Calculated properties

the TiS(110) surface (I4_1md) (slab thickness = 11.3 Å) was studied in r2SCAN, where its surface formation energy equals 1.54 J/m^2.

Within HISS, the (010) surface of LaCu2F6 (C2/m) (4.1 Å film) (remark: doubtful: it includes the strain energy of another functional's geometry) is found to have a surface formation energy of 0.33 J/m^2.

the Sr2Ni3(100) surface (Immm) (slab thickness = 8.4 Å) was studied in LDA (remark: doubtful: it includes the strain energy of another functional's geometry), where its surface formation energy equals 1.13 J/m^2.

the V3W6Cr2(110) surface (C2/m) (slab thickness = 8.5 Å) was studied in r2SCAN, where its surface formation energy equals 3.53 J/m^2.